Ru4CoNiAl6 [Cmmm] (+2% biaxial strain in the (001) plane) was studied in DFT-PBEsol, where its a equals 4.198 angstrom, its b equals 12.60 angstrom, its unit-cell edge length c equals 5.880 angstrom, its volumetric mass density equals 7.302 g/cm3, its mean nearest-neighbour distance equals 2.537 angstrom and its smallest first-neighbour distance of nickel equals 2.565 angstrom.
Within DFT-PBEsol, stannite Cu2ZnGeSe4 [I-42m, no. 121] (+3% isotropic strain within the (001) plane) is found to have an a of 5.729 angstrom, a unit-cell edge length c of 10.67 angstrom, a volumetric mass density of 5.508 g/cm3, a mean nearest-neighbour distance of 2.406 angstrom, a smallest first-neighbour distance of germanium of 2.439 angstrom and a d_max from Ge to its first coordination shell of 2.439 angstrom. In the lab, unstrained Cu2ZnGeSe4 (stannite, I-42m) shows a = 5.61, c = 11.047 Å (300 K). In the lab, unstrained Cu2ZnGeSe4 (tetragonal stannite, I-42m) shows a density of 5.54 g/cm³ (calculated from X-ray cell).
tetragonal Pt2Sb [P4/nmm, no. 129] was studied in DFT-PBE, where its a equals 3.997 angstrom, its unit-cell edge length c equals 7.000 angstrom, its volumetric mass density equals 15.20 g/cm3 and its mean nearest-neighbour distance equals 2.759 angstrom.
trigonal NaAgCrF6 [P321, no. 150] was studied in PBE+U, where its a equals 9.397 angstrom and its unit-cell edge length c equals 5.054 angstrom.
Sn5Si6 [C2/c] was studied in DFT-PBEsol, where its a equals 9.040 angstrom, its b equals 8.686 angstrom, its unit-cell edge length c equals 12.09 angstrom, its volumetric mass density equals 5.389 g/cm3, its mean nearest-neighbour distance equals 2.586 angstrom and its conventional-cell β equals 98.33 °.
tetragonal PbSnSeTe [P4/mmm, no. 123] (+1.5% isotropic strain within the (001) plane) was studied in DFT-PBE, where its a equals 4.549 angstrom, its unit-cell edge length c equals 6.289 angstrom, its volumetric mass density equals 6.794 g/cm3, its mean nearest-neighbour distance equals 3.144 angstrom, its smallest first-neighbour distance of tellurium equals 3.144 angstrom and its d_max from Te to its first coordination shell equals 3.217 angstrom.
SnGeSeTe [Amm2] (-1.5% biaxial strain in the (001) plane) was studied in DFT-PBEsol, where its a equals 5.831 angstrom, its b equals 5.856 angstrom, its unit-cell edge length c equals 17.89 angstrom, its volumetric mass density equals 6.491 g/cm3, its mean nearest-neighbour distance equals 2.801 angstrom and its smallest first-neighbour distance of selenium equals 2.643 angstrom.
Sc2InGaO6 [R3] was studied in DFT-PBEsol, where its a equals 5.272 angstrom, its unit-cell edge length c equals 14.18 angstrom, its volumetric mass density equals 5.405 g/cm3, its mean nearest-neighbour distance equals 2.017 angstrom, its smallest first-neighbour distance of indium equals 2.127 angstrom and its d_max from In to its first coordination shell equals 2.271 angstrom.